Computed values

compound  space group  functional  electron effective mass m* [m0]
monoclinic C₅H₆N₃NaO₇  P2₁/m, no. 11  r2SCAN+rVV10  3.30